Computed values

compound; symmetry; system; theory; calculated band gap [eV]
AgAu2N; P4/mmm; +1% biaxial strain in the (001) plane; HSE06+D3(BJ); 0.71